First-principles data

With ωB97M-V//ωB97X-D3(BJ), we obtain for MoOCl(NH₂)⁻(g) → MoO(NH₂)⁻(g) + Cl(g) (remark: not checked against measurements) an E_diss at 0 K of 5.08 eV.
Calculations on the gas-phase dissociation InMe(iBu)⁺ → InMe + iBu⁺ (rearranged) with ωB97M-V//ωB97X-D3(BJ) (remark: not checked against measurements) yield an E_diss at 0 K of 1.79 eV.
Calculations on the gas-phase dissociation SiMe2(OSiMe3)⁺ → SiMe2 + OSiMe3⁺ (rearranged) with ωB97M-V//ωB97X-D3(BJ) (remark: not checked against measurements) yield an E_diss at 0 K of 4.75 eV.
Calculations on the gas-phase dissociation Te(NH2)(NEtMe)⁺ → Te(NEtMe)⁺ + NH2 with ωB97M-V//ωB97X-D3(BJ) (remark: not checked against measurements; a ground state's spin is unsure; spin-contaminated; the ion is at best metastable) yield an E_diss at 0 K of 2.48 eV.
With ωB97M-V//ωB97X-D3(BJ), we obtain for POCl₃⁻(g) → PCl₃⁻(g) + O(g) (remark: not checked against measurements) an E_diss at 0 K of 5.56 eV.
With ωB97M-V//ωB97X-D3(BJ), we obtain for the reaction TeH(SH)⁺(g) → TeH(g) + SH⁺(g) (remark: not checked against measurements) an E_diss at 0 K of 4.04 eV.
Calculations on the reaction CrO(OH)⁺(g) → Cr(OH)(g) + O⁺(g) with ωB97M-V//ωB97X-D3(BJ) (remark: not checked against measurements) yield an E_diss at 0 K of 10.13 eV.
Calculations on the gas-phase dissociation CH2FCH=CH2⁻ (in loosely held pieces) → CH2FCHCH⁻ + H (parent molecule: 3-fluoropropene) with ωB97M-V//ωB97X-D3(BJ) (remark: not checked against measurements; the ion is at best metastable) yield an E_diss at 0 K of 3.27 eV.